Simulation summary

Task: estimate the r²SCAN+D3(BJ)+SOC result for a 2D form of AcFBrI (R3m, #160) (2 layers).
Answer: harmonic mean of the directional hole effective masses 0.668 m_0

Task: estimate the r²SCAN+rVV10 result for Sc2BiSbTe6 (Pm, #6).
Answer: harmonic mean of the directional hole effective masses 0.722 m_0

Task: estimate the r²SCAN result for TlO3Cl (R3m, #160) (remark: doubtful).
Answer: harmonic mean of the directional hole effective masses 3.244 m_0

Q: What does LAK give for Sn3S4Se2 (R3, #146) (remark: doubtful)?
A: The harmonic mean of the directional hole effective masses is 0.701 m_0.

Task: estimate the PBEsol result for Ba8CaSe3Te6 (P31m).
Answer: harmonic mean of the directional hole effective masses 0.406 m_0 and excess enthalpy over a mechanical mixture of P-3m1 Ca3SeTe2 and P-3m1 Ba3SeTe2 17.53 meV per atom

Q: What does LAK give for GaB5N6 (P-62m, #189) (remark: doubtful)?
A: The harmonic mean of the directional hole effective masses is 0.991 m_0.

Q: What does HSEsol give for Be6Hg2MgZn3Te12 (Cm, #8)?
A: The harmonic mean of the directional hole effective masses is 0.429 m_0.

Task: estimate the r²SCAN result for Al2Si2SO5 (Cm) (remark: doubtful).
Answer: harmonic mean of the directional hole effective masses 2.116 m_0

Task: estimate the r²SCAN result for Mg8Sn2Se5STe4 (Pm, #6).
Answer: harmonic mean of the directional hole effective masses 0.620 m_0, median energy of optical transitions 4.280 eV and excess enthalpy over a mechanical mixture of R3m Mg4SnS3Te2 and R3m Mg4SnSe3Te2 1.311 meV per atom

Q: What does PBEsol give for Sr4PoS3 (Pm-3m)?
A: The harmonic mean of the directional hole effective masses is 0.355 m_0, the G_VRH is 28.76 GPa, the modulus of elasticity (Hill average) is 71.06 GPa, the highest zone-center phonon frequency of the computed cell is 190.0 cm⁻¹, the excess enthalpy over a mechanical mixture of Fm-3m SrPo and Fm-3m SrS is 124.8 meV per atom and the VRH Poisson's ratio is 0.235.

Task: estimate the r²SCAN result for CsRb3Mg4P4 (cesium rubidium magnesium phosphide) (I4mm, #107).
Answer: harmonic mean of the directional hole effective masses 0.789 m_0 and excess enthalpy over a mechanical mixture of P4/nmm CsMgP and P4/nmm RbMgP 3.748 meV per atom

Task: estimate the r²SCAN result for Cs2CdAsH (P2_1/m, #11).
Answer: harmonic mean of the directional hole effective masses 2.988 m_0

Task: estimate the HSEsol result for Co4P4TeSe3 (Pc, #7).
Answer: harmonic mean of the directional hole effective masses 0.389 m_0 and excess enthalpy over a mechanical mixture of Pbca CoPSe and Pbca CoPTe 22.25 meV per atom

Task: estimate the r²SCAN result for ZnHfN2 (zinc hafnium nitride) (R-3m, #166).
Answer: harmonic mean of the directional hole effective masses 0.500 m_0

Task: estimate the optB88-vdW result for a 2D form of Hf2SnS6 (hafnium tin sulfide) (P-31m, #162) (2 layers).
Answer: harmonic mean of the directional hole effective masses 0.304 m_0

Q: What does r²SCAN give for Rb2Be8AsP5 (P2/m, #10)?
A: The harmonic mean of the directional hole effective masses is 0.391 m_0 and the excess enthalpy over a mechanical mixture of R-3m RbBe4P3 and R-3m RbBe4As3 is 1.195 meV per atom.

Task: estimate the PBEsol result for K2SBr6 (Fm-3m) (remark: doubtful).
Answer: harmonic mean of the directional hole effective masses 0.927 m_0

Task: estimate the N12 result for Sr5PbTe6 (strontium lead telluride) (P-31m, #162).
Answer: harmonic mean of the directional hole effective masses 0.564 m_0, G_VRH 18.84 GPa, modulus of elasticity (Hill average) 47.63 GPa, highest zone-center phonon frequency of the computed cell 152.2 cm⁻¹, excess enthalpy over a mechanical mixture of P63/mmc SrTe and P63/mmc PbTe 3.868 meV per atom and VRH Poisson's ratio 0.265

Task: estimate the r²SCAN result for BiSb3Te3S3 (Pm, #6).
Answer: harmonic mean of the directional hole effective masses 0.415 m_0

Task: estimate the BEEF-vdW result for RaPo3 (P4/mbm, #127) (remark: doubtful).
Answer: harmonic mean of the directional hole effective masses 0.371 m_0

Task: estimate the PBEsol result for RaSrCdSb2 (radium strontium cadmium antimonide) (Cmc2_1, #36).
Answer: harmonic mean of the directional hole effective masses 0.178 m_0, G_VRH 19.75 GPa, modulus of elasticity (Hill average) 49.51 GPa, VRH Poisson's ratio 0.254 and polycrystalline longitudinal sound velocity 3.079 km s⁻¹

Task: estimate the LDA result for AgCrO3F (C2/m, #12).
Answer: harmonic mean of the directional hole effective masses 3.684 m_0

Task: estimate the HSE06 result for Na2AgTl3S6 (sodium silver thallium sulfide) (C2/m, #12).
Answer: harmonic mean of the directional hole effective masses 0.472 m_0 and highest zone-center phonon frequency of the computed cell 267.7 cm⁻¹

Task: estimate the HSE06 result for Mg2ZnSn5O8 (Pmm2).
Answer: harmonic mean of the directional hole effective masses 1.594 m_0